Simulation summary

Au substituting for Si at the Σ13 (510)[001] symmetric tilt grain boundary in diamond-cubic Si, q = 0, boundary area per solute 1.51 nm² by DD-PBE0 (remark: not checked against measurements) => E_seg at the most favorable segregation site, relative to a substitutional site in bulk Si (negative if bound) -0.88 eV